First-principles data

Crystal & Space group & System & Method & Remark & Result \\
\hline
Al2TeSe4 & I4/m & - & PET-MAD-S 1.6 (machine-learned potential) & - & frequency of the lowest Γ-point optical mode (negative values denote imaginary frequencies) 97.40 cm^-1; Tr(κ$_{L}$)/3 at 300 K 4.427 W/(m·K); lattice contribution to the thermal conductivity normal to the c axis at 300 K 3.802 W/(m·K); phonon thermal conductivity along the c-axis at 300 K 5.676 W/(m·K); average κ$_{L}$ at 300 K (isotopically pure) 4.542 W/(m·K) \\
Al$_{2}$LaBaGe$_{2}$ & #164 & - & r2SCAN meta-GGA & - & theoretical E$_{gap}$ 0.00 eV \\
2-MnP$_{4}$ & - & -2% isotropic strain within the (010) plane & HSE06 hybrid DFT & - & maximum first-shell P–neighbour separation r$_{max}$ 2.328 Å; strain along the (010) plane normal 0.619 % \\
Hf4SbAs3Bi4 & I4mm & - & r2SCAN meta-GGA & - & mass density 10.70 g/cc; mean distance to the closest neighbouring atom 2.802 Å; cell parameter a 5.851 Å; c lattice constant 17.20 Å; mean nearest-neighbour (NN) distance of arsenic for a coordination number of 5 2.941 Å; mean nearest-neighbour (NN) distance of antimony for a coordination number of 5 2.975 Å \\
Tl2CdZnF6 & P4/mmm & at 8 GPa & PBEsol+U & - & average volume per atom 14.1 A^3/atom \\
L10 PtZn & - & lattice fixed to that of MnPt & HSE06 hybrid DFT & - & N(E) within ~0.4 eV of E$_{F}$ 0.208 states/eV per atom; max. Γ phonon freq. (computed cell) 165.2 cm^-1 \\
LaPt4Al3 & R-3m & +2.25% biaxial strain in the (11-20) plane, other dimensions held & HSE06 hybrid DFT & without LO-TO splitting & highest-frequency Γ mode without LO–TO splitting 343 cm^-1 \\
YSc2InN4 & P4/mmm & +1% biaxial strain in the (001) plane & HSE06 hybrid DFT & - & theoretical E$_{gap}$ 1.11 eV \\
Al$_{2}$YScN$_{4}$ & #10 & - & MACE-MPA-0+D3(BJ) (machine-learned potential) & - & formation energy -1.55 eV atom⁻¹ \\
Pt$_{3}$Pd$_{3}$GeSi$_{2}$ & #174 & - & SevenNet-0 (machine-learned potential) & - & formation energy -0.66 eV atom⁻¹ \\
RuHf$_{2}$N$_{3}$ & #71 & - & GGA-PBEsol & without LO-TO splitting & highest-frequency Γ mode without LO–TO splitting 611 cm^-1 \\
Na$_{2}$KPOS$_{3}$ & #8 & - & r2SCAN meta-GGA & - & cell parameter a 7.746 Å; lattice parameter b 9.555 Å; c lattice constant 5.749 Å; mass density 2.156 g/cc; mean distance to the closest neighbouring atom 2.100 Å; conventional unit cell angle β 124.3 deg \\
Al$_{2}$Cu$_{3}$Ti & #123 & - & GGA-PBEsol & without LO-TO splitting & highest-frequency Γ mode without LO–TO splitting 297 cm^-1 \\
AlGaLi$_{2}$O$_{4}$ & #82 & - & HSE06+BSE & - & refractive index n at 589 nm with electron-hole interaction 1.830 \\
CdAu$_{2}$SiTe$_{4}$ & #121 & lattice fixed to that of Au$_{2}$ZnSiTe$_{4}$ & GGA-PBEsol & without LO-TO splitting & highest-frequency Γ mode without LO–TO splitting 352 cm^-1 \\
Mn6InGaC2 & Fm-3m & -1% uniaxial strain along [001] & r2SCAN meta-GGA & - & N(E) within ~0.2 eV of E$_{F}$ 0.428 states/eV per atom; spin polarization near the Fermi level -44.22 %; max. atomic spin moment m$_{s}$ 3.201 μ_B; E$_{strain}$ 0.986 meV/atom; σ$_{uniaxial}$ (tensile > 0) -2.435 GPa \\